At the r2SCAN+rVV10//rev-vdW-DF2 level, the reaction N2O* → NO* + N* on Ir(111) precovered with 1.9 (MeCp) per nm² (1.61 nm² cell) (remark: the same calculation in rev-vdW-DF2 missed its lab check on clean surfaces' barriers; the barrier may be too high, as the path starts above the reactants' lowest state; the clean surface's cell may differ in width) shows an energy of the transition state less that on the clean surface, both relative to the gas of 0.07 eV.